HfNiGe in F-43m, no. 216 was studied in DFT-PBEsol, where its elastic stiffness constant C44 equals 93.89 GPa, its Poisson's ratio (Voigt–Reuss–Hill average) equals 0.261, its longitudinal wave velocity of the polycrystalline aggregate equals 5.140 km/s, its aggregate shear-wave velocity VS equals 2.925 km/s and its Debye temperature from elastic constants equals 383.1 K.
Within SevenNet-l3i5 (machine-learned potential), V3Cr in Fm-3m, no. 225 is found to have a mixing enthalpy (reference states: V and Cr, both in space group Im-3m) of -74.93 meV/atom.